We ran r²SCAN molecular dynamics on the recoil ejection of HfCl from the surface of amorphous HfO2 loaded with 0.8 nm⁻² HCl, starting from the bare surface (kick along the outward normal to the group HfCl as a whole, which has 5 Hf-O bonds to the surface and whose Hf lies 2.21 Å below the highest atom, 1.19 nm² cell at 0 K, one trajectory after a recoil of 25.37 eV, the departing fragment being the kicked atoms with any ligands that hung on them, less any that have broken away) (remark: may be off, as the trajectory didn't conserve energy well; a learned potential made the glass) and found that its kinetic energy of the departing fragment along the surface normal at t = 244.3 fs is 2.06 eV, its kinetic energy of the departing fragment along the surface normal at t = 283.3 fs is 1.67 eV, its kinetic energy of the departing fragment along the surface normal at t = 322.3 fs is 1.55 eV and its kinetic energy of the departing fragment along the surface normal at t = 378.46 fs is 0.58 eV.